orthorhombic LaIrAl (010) (space group Pnma, orthorhombic), 8.5-Å-thick slab; optPBE-vdW; density of electronic states g(E) within roughly 0.2 eV on either side of the Fermi level 0.637 states/eV per atom
tetragonal CuFeSb (space group P4/nmm, tetragonal); GGA-PBEsol; cell volume per atom 15 Å³/atom